Calculated properties

* hydroxylated wurtzite ZnO(10-10), with 3.0 terminal OH, 3.0 bridging OH and 3.0 H2O per nm², etch step *Zn + *OH + HF(g) + H2O(g) → *Zn-F + H2O(g) + H2O(g) (HF turning OH into H2O, with H2O as the proton's relay), simulation box with 1.34 nm² in-plane area: r2SCAN+rVV10 length of the new Zn-F bond in the product 1.92 Å